NaCa₂InCl₆ (space group #146)
functional: DFT (r2SCAN)
calculated band gap: 3.94 eV

AgCu₈ (space group #139), (001) in-plane biaxial strain of +2.4%
functional: hybrid DFT (HSE06)
calculated band gap: 0.00 eV

CaCu₂GeS₄ (space group #23)
functional: PBEsol+D3(BJ)
calculated band gap: 1.18 eV

MgCdZn₂Te₄ (space group #111)
functional: hybrid DFT (HSE06)
calculated band gap: 2.14 eV

T′-La2CuO4 (space group I4/mmm), -1.5% biaxial strain in the (100) plane
functional: hybrid DFT (HSE06)
calculated band gap: 0.00 eV

RbCdSbBr₃Cl₃ (space group #1), +1.6% [100] uniaxial strain, lateral dimensions fixed
functional: r2SCAN0+SOC
calculated band gap: 4.55 eV

GdAuZn₂Ga (space group #119)
functional: DFT (r2SCAN)
calculated band gap: 0.00 eV

K₆OTe₂ (space group #225)
functional: hybrid DFT (HSE06)
calculated band gap: 2.11 eV

HfTeH2 (space group R3m)
functional: hybrid DFT (HSE06)
calculated band gap: 0.82 eV

chalcopyrite lithium indium ditelluride, (110) in-plane biaxial strain of +2.4%
functional: B1WC
calculated band gap: 2.10 eV
experiment: unstrained LiInTe2 (chalcopyrite, I-42d): band gap 1.46 eV

Zr₃P₄ (space group #220)
functional: hybrid DFT (HSE06)
calculated band gap: 0.00 eV

AlInPSb (space group #8)
functional: r2SCAN+SOC
calculated band gap: 0.96 eV

Fr₅CuO₂Se (space group #123), with the lattice vectors of Fr₅CuO₂Po
functional: r2SCAN+D3(BJ)-ATM
calculated band gap: 0.52 eV

Rb2Pt (space group Fm-3m)
functional: DFT (r2SCAN)
calculated band gap: 1.71 eV

Pb₃SnSeTe₃ (space group #123), biaxially strained by +3% in the (001) plane, cell otherwise fixed
functional: DFT (r2SCAN)
calculated band gap: 0.24 eV

MgTlBiCl₆ (space group #149)
functional: hybrid DFT (HSE06)
calculated band gap: 4.58 eV